Calculated properties

crystal, symmetry, system, method, remark, result
zinc-blende gallium antimonide, -, ε_biax = +1.5% in the (110) plane, PET-OMAD-S (machine-learned potential), -, "energy relative to the unstrained cell 3.808 meV/atom; mean in-plane stress, positive in tension 1.418 GPa"
VTi2CN2, #107, -, PBE+rVV10L, doubtful: it includes the strain energy of another functional's geometry, energy of formation -1.31 eV/atom